Calculated properties

Formula & Theory & Remark & Result \\
\hline
PbTiO$_3$/NaSbO$_3$ on NaNbO$_3$(001) & a dielectric-dependent hybrid + SOC & this method failed a lab check: barrier for electrons & electron barrier from the first layer into the second -0.960 eV \\
MgSe/MgTe$_{0.5}$Se$_{0.5}$ on Zn$_{0.25}$Cd$_{0.75}$Se(001) & HSE06 + SOC & - & electron barrier from the first layer into the second 0.264 eV; computed first layer's gap 3.47 eV; computed second layer's gap 2.73 eV \\
GaAs0.0625Sb0.9375/In0.5625Al0.4375As on In0.5Ga0.5As(001) & HSE06 + SOC & - & electron barrier from the first layer into the second -0.422 eV; hole barrier from the first layer into the second 1.05 eV; computed first layer's gap 0.672 eV; computed second layer's gap 1.30 eV \\
GaP0.1875Sb0.8125/In0.25Al0.75P on In0.269Ga0.731As(001) & HSE06 + SOC & - & electron barrier from the first layer into the second -0.402 eV; hole barrier from the first layer into the second 1.45 eV; computed first layer's gap 0.775 eV; computed second layer's gap 1.83 eV \\
InP$_{0.6875}$As$_{0.3125}$/ZnTe on InAs(110) & HSE06 + SOC & this method failed a lab check: barrier for electrons & electron barrier from the first layer into the second 1.40 eV \\
β-Ga$_{1.75}$Al$_{0.25}$O$_3$/β-Ga$_{0.75}$Al$_{1.25}$O$_3$ on β-AlGaO$_3$($\bar{2}$01) & a dielectric-dependent hybrid + SOC & - & electron barrier from the first layer into the second 0.904 eV; computed first layer's gap 5.46 eV; computed second layer's gap 6.65 eV \\
BiAlO3/NaSbO3 on LSAT(001) & a dielectric-dependent hybrid + SOC & this method failed a lab check: barrier for electrons & electron barrier from the first layer into the second -0.559 eV \\
BiAlO$_3$/NaSbO$_3$ on LaAl$_{0.5}$Ga$_{0.5}$O$_3$(001) & a dielectric-dependent hybrid + SOC & this method failed a lab check: barrier for electrons & electron barrier from the first layer into the second -0.550 eV \\
Cd$_{0.5625}$Zn$_{0.4375}$Te/Zn$_{0.4375}$Cd$_{0.4375}$Mg$_{0.125}$Te on Zn$_{0.5}$Cd$_{0.5}$Te(001) & HSE06 + SOC & - & electron barrier from the first layer into the second 0.0969 eV; hole barrier from the first layer into the second 0.0862 eV; computed first layer's gap 1.50 eV; computed second layer's gap 1.68 eV \\
In$_{0.75}$Ga$_{0.25}$As$_{0.4375}$P$_{0.5625}$/In$_{0.5}$Al$_{0.5}$As$_{0.5}$P$_{0.5}$ on InP(001) & HSE06 + SOC & - & electron barrier from the first layer into the second 0.591 eV; hole barrier from the first layer into the second 0.186 eV; computed first layer's gap 0.999 eV; computed second layer's gap 1.78 eV \\
Ga$_{0.875}$Al$_{0.125}$As/In$_{0.125}$Ga$_{0.875}$As$_{0.6875}$P$_{0.3125}$ on GaAs(001) & HSE06 + SOC & - & electron barrier from the first layer into the second -0.0369 eV; hole barrier from the first layer into the second 0.0372 eV; computed first layer's gap 1.44 eV; computed second layer's gap 1.44 eV \\
InAs/In0.25Al0.75As0.75Sb0.25 on InAs(001) & HSE06 + SOC & - & electron barrier from the first layer into the second 0.983 eV; hole barrier from the first layer into the second -0.0494 eV; computed first layer's gap 0.300 eV; computed second layer's gap 1.23 eV \\
In0.875Ga0.125As0.4375P0.5625/In0.9375Ga0.0625As0.125P0.875 on InP(001) & HSE06 + SOC & - & electron barrier from the first layer into the second 0.138 eV; hole barrier from the first layer into the second 0.169 eV; computed first layer's gap 0.939 eV; computed second layer's gap 1.25 eV \\
ZnO/Zn$_{0.875}$Cd$_{0.125}$O on Cd$_{0.25}$Zn$_{0.75}$O(0001) & HSE06 + SOC & - & electron barrier from the first layer into the second -0.240 eV; computed first layer's gap 2.47 eV; computed second layer's gap 2.16 eV \\
Ge$_{0.3125}$Si$_{0.6875}$/Ge$_{0.09375}$Si$_{0.90625}$ on Si(001) & HSE06 + SOC & - & electron barrier from the first layer into the second -0.0757 eV; hole barrier from the first layer into the second 0.226 eV; computed first layer's gap 0.896 eV; computed second layer's gap 1.05 eV \\
In$_{0.5}$Al$_{0.1875}$Ga$_{0.3125}$As/GaSb$_{0.9375}$As$_{0.0625}$ on InP(001) & HSE06 + SOC & - & electron barrier from the first layer into the second 0.649 eV; hole barrier from the first layer into the second -0.891 eV; computed first layer's gap 0.931 eV; computed second layer's gap 0.688 eV \\
CdTe$_{0.875}$Se$_{0.125}$/Cd$_{0.5}$Mg$_{0.5}$Se$_{0.5}$Te$_{0.5}$ on Cd$_{0.5}$Mg$_{0.5}$Se$_{0.5}$Te$_{0.5}$(110) & HSE06 + SOC & - & electron barrier from the first layer into the second 0.153 eV; hole barrier from the first layer into the second 0.733 eV; computed first layer's gap 1.11 eV; computed second layer's gap 2.00 eV \\
Ga$_{0.0625}$In$_{0.9375}$As/In$_{0.8125}$Al$_{0.1875}$As$_{0.125}$P$_{0.875}$ on AlAs$_{0.25}$Sb$_{0.75}$(001) & HSE06 + SOC & - & electron barrier from the first layer into the second 0.644 eV; hole barrier from the first layer into the second 0.288 eV; computed first layer's gap 0.321 eV; computed second layer's gap 1.25 eV \\
GaAs0.0625P0.3125Sb0.625/AlP on In0.019Ga0.981As(110) & HSE06 + SOC & - & electron barrier from the first layer into the second -0.158 eV; hole barrier from the first layer into the second 1.57 eV; computed first layer's gap 0.625 eV; computed second layer's gap 2.04 eV \\
InAs/Al$_{0.375}$In$_{0.625}$As on In$_{0.81}$Al$_{0.19}$As(001) & HSE06 + SOC & - & electron barrier from the first layer into the second 0.491 eV; hole barrier from the first layer into the second 0.235 eV; computed first layer's gap 0.313 eV; computed second layer's gap 1.04 eV \\
Ge$_{0.90625}$Si$_{0.09375}$/Si on Si(001) & HSE06 + SOC & - & electron barrier from the first layer into the second -0.343 eV; hole barrier from the first layer into the second 0.953 eV; computed first layer's gap 0.513 eV; computed second layer's gap 1.12 eV \\
Ga$_{0.3125}$In$_{0.6875}$As/In$_{0.3125}$Al$_{0.6875}$As$_{0.875}$Sb$_{0.125}$ on In$_{0.3125}$Al$_{0.6875}$As$_{0.875}$Sb$_{0.125}$(001) & HSE06 + SOC & - & electron barrier from the first layer into the second 0.869 eV; hole barrier from the first layer into the second 0.225 eV; computed first layer's gap 0.485 eV; computed second layer's gap 1.58 eV \\
In$_{0.3125}$Ga$_{0.6875}$As$_{0.8125}$Sb$_{0.1875}$/Al$_{0.5625}$Ga$_{0.4375}$As$_{0.4375}$Sb$_{0.5625}$ on InP(001) & HSE06 + SOC & - & electron barrier from the first layer into the second 0.945 eV; hole barrier from the first layer into the second -0.00918 eV; computed first layer's gap 0.513 eV; computed second layer's gap 1.45 eV \\
NaSbO$_3$/AgNbO$_3$ on LaAl$_{0.5}$Sc$_{0.5}$O$_3$(001) & a dielectric-dependent hybrid + SOC & this method failed a lab check: barrier for electrons & electron barrier from the first layer into the second 0.549 eV \\
In0.4375Ga0.5625As/AlAs0.25Sb0.75 on In0.875Al0.125As(001) & HSE06 + SOC & - & electron barrier from the first layer into the second 1.10 eV; hole barrier from the first layer into the second 0.0701 eV; computed first layer's gap 0.304 eV; computed second layer's gap 1.47 eV \\
Al$_{0.5}$In$_{0.5}$As/Ga$_{0.75}$In$_{0.25}$Sb on InAs(110) & HSE06 + SOC & - & electron barrier from the first layer into the second 0.493 eV; hole barrier from the first layer into the second -0.862 eV; computed first layer's gap 0.816 eV; computed second layer's gap 0.447 eV \\
Cd0.375Zn0.625Se/MgS on Cd0.375Zn0.625Se(001) & HSE06 + SOC & - & electron barrier from the first layer into the second 1.01 eV; hole barrier from the first layer into the second 1.47 eV; computed first layer's gap 1.85 eV; computed second layer's gap 4.33 eV \\
Ga$_{0.5}$In$_{0.5}$As/In$_{0.125}$Al$_{0.1875}$Ga$_{0.6875}$As on In$_{0.25}$Al$_{0.75}$As(001) & HSE06 + SOC & - & electron barrier from the first layer into the second 0.327 eV; hole barrier from the first layer into the second 0.140 eV; computed first layer's gap 0.727 eV; computed second layer's gap 1.19 eV \\
GaSb$_{0.4375}$As$_{0.5625}$/AlAs on GaAs(001) & HSE06 + SOC & - & electron barrier from the first layer into the second -0.0893 eV; hole barrier from the first layer into the second 1.27 eV; computed first layer's gap 0.794 eV; computed second layer's gap 1.97 eV \\
Ga$_{0.6875}$In$_{0.3125}$As/Al$_{0.625}$Ga$_{0.375}$As$_{0.75}$Sb$_{0.25}$ on In$_{0.25}$Al$_{0.75}$As(001) & HSE06 + SOC & - & electron barrier from the first layer into the second 0.809 eV; hole barrier from the first layer into the second 0.0233 eV; computed first layer's gap 0.801 eV; computed second layer's gap 1.63 eV \\
In0.5625Ga0.4375As/In0.125Ga0.875As0.625Sb0.375 on InP(001) & HSE06 + SOC & - & electron barrier from the first layer into the second 0.322 eV; hole barrier from the first layer into the second -0.327 eV; computed first layer's gap 0.601 eV; computed second layer's gap 0.596 eV \\
Ge/Sn$_{0.09375}$Ge$_{0.90625}$ on Ge(001) & HSE06 + SOC & - & electron barrier from the first layer into the second -0.0601 eV; hole barrier from the first layer into the second -0.197 eV; computed first layer's gap 0.716 eV; computed second layer's gap 0.459 eV \\